DFT (r2SCAN) predicts that LiEu(SO$_{4}$)$_{2}$ (P$\bar{4}$n2) has a d$_{NN}$(S–O) of 1.47 Å, a d$_{NN}$(Li–O) of 1.88 Å and a d$_{NN}$(Eu–O) of 2.42 Å.
r2SCAN+rVV10 gives C$_{10}$H$_{26}$O$_{6}$P$_{2}$Sn (P$\bar{1}$) a d$_{NN}$(H–C) of 1.09 Å, a d$_{NN}$(H–P) of 1.40 Å, a d$_{NN}$(C–O) of 1.44 Å, a d$_{NN}$(P–O) of 1.50 Å and a d$_{NN}$(Sn–C) of 2.13 Å.